Q: What does PBEsol on HSE06 geometries give for a pair made of a C-on-Si antisite and a C-on-Si antisite (C_Si–C_Si) in 4H-carborundum (4H polytype, charge +1, spin 1/2, on the quasi-cubic site of Si and the quasi-cubic site of Si, about C1 symmetry, nucleus: Si with 4 C at 1.88 to 1.92 Å, 4.29 Å from the atom with the most spin)?
A: The net spin on the atom (in its Voronoi cell) is 0.015 electrons.

Q: What does r2SCAN+rVV10 give for the band of the scissor of NH2 bonded to Hf and Si (mixed with the scissor of NH2 bonded to Si; one mode per cell) at the reacting site after the step N-H* + Hf(NMe2)4 → N-Hf(NMe2)3* + HNMe2 on β-Si3N4(10-10) functionalized with NH2 at 4.5/nm² and NH at 4.5/nm² (1.3 nm² cell) (remark: such values missed their lab check in r2SCAN+rVV10; the product may have lower forms)?
A: The harmonic wavenumber is 1575 cm-1 and the harmonic wavenumber with D in place of H is 1156 cm-1.

Q: What does HISS give for an O vacancy with added S near the interface of amorphous Al2O3 on amorphous In3GaZn2O8 (0.4 Å into the amorphous Al2O3 from interface 1) (remark: one site in one model; a metastable level in HSE06; the passivant doesn't stay bonded at the defect; includes a wider rearrangement of the stack; its depth differs with its charge; the same calculation in HSE06 missed its lab check)?
A: The transition level above valence band of amorphous In3GaZn2O8 (+6/+5) is 1.99 eV and the transition level above valence band of amorphous In3GaZn2O8 (+5/+4) is 1.34 eV.

Task: estimate the rev-vdW-DF2 result for the step Al(N,N'-dimethylacetamidinate)I2* → AlI2* + N,N'-dimethylacetamidinate* on Al-terminated Ni2Al3(10-11) (Me-amd: N,N'-dimethylacetamidinate) (remark: this method missed its lab check; only an estimate, as no saddle converged).
Answer: energy of the transition state relative to the gas-phase reactant -1.54 eV

Task: estimate the r2SCAN on r2SCAN+rVV10 geometries result for reacted O2 (split into 2 × O (on Si)) on Si0.5Ge0.5(100)-(2×1) slab whose dimer atoms each carry one Cl (coverage 0.82 per nm²) (remark: one random arrangement of the alloy; other products may be lower).
Answer: shift of the vacuum level by the adsorbate (relative to the adsorbate-free surface) -0.02 eV

Task: estimate the HISS result for a substitutional Hg impurity at the Ge site (Hg_Ge) in rutile germanium oxide (No. 136) (net spin 1 μB at charge +1 and 2 μB at charge 0) (remark: such barriers missed their lab check, and real ones can be far lower).
Answer: classical capture barrier from the configuration-coordinate curves (electron capture at charge +1) 1.65 eV, Marcus capture barrier (electron capture at charge +1) 2.27 eV, classical capture barrier from the configuration-coordinate curves (hole capture at charge 0) 0.00 eV and Marcus capture barrier (hole capture at charge 0) 0.00 eV

Q: What does LDA give for Sr-substituted polar orthorhombic HfO2 with Sr on 6.25% of cation sites and 3.12% of the O sites vacant to compensate it (clamped to the polar phase's (001) plane at 0% biaxial strain, in its own lowest orientation, one quasi-random Hf30Sr2O62 cell) (remark: not checked against measurements)?
A: The shortest edge of the pseudocubic cell is 4.981 Å, the middle edge of the pseudocubic cell is 5.046 Å and the longest edge of the pseudocubic cell is 5.206 Å.

Task: estimate the RPBE ΔSCF on r2SCAN+rVV10 geometries result for an I atom (bonded to Ti, and to 2 Rh of the surface) of intact adsorbed TiI4 on bare Rh(111) (coverage 1.01 per nm²) (remark: not checked against measurements; partly dissociated, with a bond stretched by over 18%; at best metastable, as a reacted form is lower).
Answer: core-level I 3d5/2 binding-energy shift (relative to I bonded to Ti in gaseous titanium tetraiodide, after adding the adsorbate-free surface's work function) -1.24 eV